Stillinger-Weber (force field) run on CdZnSeTe (R3m), +1.6% biaxial strain in the (10-10) plane, other dimensions held finished: E_strained − E_unstrained = 5.655 meV per atom, mean biaxial stress (tension positive) = 1.974 GPa
OFR2 run on TiWPtAl3 (Amm2, orthorhombic) finished: D(E) averaged from about 0.2 eV below to about 0.2 eV above EF = 0.356 states/eV per atom